First-principles data

At the r²SCAN+D3(BJ)-ATM level, orthorhombic Rb2MgICl3 (space group Immm, orthorhombic) shows a mean electron effective mass of 0.40 electron masses.

At the r2SCAN meta-GGA level, cubic ordered Ge0.5Si2.5N4 (space group F-43m, cubic) (under an applied pressure of 2 GPa) (remark: without LO-TO splitting) shows a highest zone-center phonon frequency of 998 cm⁻¹.

According to PET-OMat-S (machine-learned potential), monoclinic ordered CuIn0.5Ga0.5SeTe (space group C2, monoclinic) has a lowest optical phonon at the zone centre (negative if imaginary) of 51.44 cm⁻¹.

According to HSE06 hybrid DFT, HfSiO4 (space group I41/amd) (-2% biaxial strain in the (110) plane) has a calculated band gap of 7.25 eV. Experimentally, unstrained HfSiO4 (amorphous) has a band gap of 6.0 eV.

According to r2SCAN meta-GGA, rhombohedral Ti3Mg2 (space group R-3m, rhombohedral) (biaxially strained by -0.8% in the (0001) plane) has a net magnetic moment of 0.43 μB per atom.

According to GFN1-xTB (tight binding), TiMoSSe3 (space group P3m1) (remark: doubtful: it relaxed to a cell whose proportions differ from the given one's by over 8%; without LO-TO splitting) has a highest zone-center phonon frequency of 316 cm⁻¹.

According to PET-MAD-S 1.6 (machine-learned potential), BaHf2As2 (space group I4/mmm) (remark: without LO-TO splitting) has a highest zone-center phonon frequency of 192 cm⁻¹.

At the HISS+SOC level, trigonal ordered HgSe0.5Te0.5 (space group P3m1, trigonal) (remark: doubtful: the k-points may have missed a band edge, or a crossing of bands) shows a calculated band gap of 0.34 eV.

According to PET-MAD-S 1.6 (machine-learned potential), orthorhombic LuPd (space group Cmcm, orthorhombic) (remark: without LO-TO splitting) has a highest zone-center phonon frequency of 156 cm⁻¹.

According to SOGGA, Al4P3Sb (space group R3m) (+2.4% uniaxial strain along [0001]) has a volume of 22.5 Å³ per atom.

According to HSE06 hybrid DFT, trigonal RbAu3S2 (space group P-3m1, trigonal) (lattice parameters set to RbAu3Se2 values) has a calculated band gap of 2.96 eV.

At the HSE06 hybrid DFT level, tetragonal Au3Zn (space group I4/mmm, tetragonal) shows a density of states within about 0.2 eV of the Fermi level of 0.249 states/eV per atom and a mean Fermi velocity of 14.45 10⁵ m/s.